DFT results

Task: estimate the r2SCAN+rVV10 result for a CoSn(10-10) (P6/mmm)/NiSi(001) (Pnma) junction, coincidence cell 2.
Answer: work of separation 3.20 J m⁻², shortest distance across the interface 2.11 Å and contact potential difference -0.160 eV

Q: What does r2SCAN+rVV10 with HSE06 band edges give for R3c LiTaO3(11-20) on R-3c LaAlO3(11-20)?
A: The VBM of LiTaO3 relative to LaAlO3 is -0.435 eV and the CBM of LiTaO3 relative to LaAlO3 is -0.435 eV.

Q: What does r2SCAN+rVV10 give for the HfO2(101) (tetragonal zirconia type)/CuZn(110) interface (remark: this method failed a lab check: a work of adhesion's change between two substrates)?
A: The work of separation is 0.730 J m⁻², the metal–substrate work of adhesion Wa (not exceeding 2σ_metal) is 0.730 J m⁻² and the contact angle (CA) is 123 deg.

Task: estimate the r2SCAN+rVV10 with HSE06 band edges result for a GaAs(100) (F-43m)/HfO2(001) (P42/nmc) heterostructure.
Answer: VBM of GaAs relative to HfO2 4.57 eV and CBM of GaAs relative to HfO2 -0.429 eV
Measurements on the interface of GaAs with HfO2 find a valence band offset of 2 eV (GaAs's edge is the higher). Measurements on the interface of HfO2 with GaAs find a conduction band offset of 1.9 eV (in size).

Q: What does r2SCAN+rVV10 with HSE06 band edges give for Cmce KO(110) on I4/mmm Ca4Sb2O(001), fit 2?
A: The VBM of KO relative to Ca4Sb2O is -2.57 eV and the CBM of KO relative to Ca4Sb2O is 0.303 eV.

Q: What does r2SCAN+rVV10 with HSE06 band edges give for the rock salt-structured BaO(001)/Bi(0001) interface?
A: The n-type Schottky barrier is 1.99 eV.

Task: estimate the r2SCAN+rVV10 result for the rhombohedral trifluoride-structured AlF3(11−20)/Al3Sc(111) interface (remark: this method failed a lab check: a work of adhesion's change between two substrates).
Answer: work of separation 0.380 J m⁻², metal–substrate work of adhesion Wa (not exceeding 2σ_metal) 0.382 J m⁻² and contact angle (CA) 138 deg

Q: What does r2SCAN+rVV10 give for Fm-3m LaSb(100) on P63/mmc Mg(0001)?
A: The work of separation is 0.883 J m⁻², the shortest distance across the interface is 2.87 Å and the contact potential difference is -0.00353 eV.